{"formula": "Ga₂SiTe", "sg": "I4̄2d", "xc": "HSEsol", "theoretical VBM–CBM gap [eV]": 1.33}
{"formula": "Zr2TiC2", "sg": "C2/m", "case": "(20-1) surface", "xc": "r2SCAN meta-GGA", "surface energy σ [J/m2]": 1.88}
{"formula": "Y₂O₂(CN₂)", "sg": "P6₃/mmc", "xc": "r2SCAN meta-GGA", "bulk modulus [GPa]": 130}
{"formula": "pyrophanite (MnTiO3)", "sg": "R-3", "xc": "r2SCAN+U", "α_V/3 (r2SCAN+U, full QHA, 300 K) [10⁻⁶/K]": 8.7, "proportion of the positive part of the thermal expansion coefficient α at 300 K cancelled by phonons with Grüneisen parameter γ < 0, from r2SCAN with a Hubbard U correction [%]": 0.00}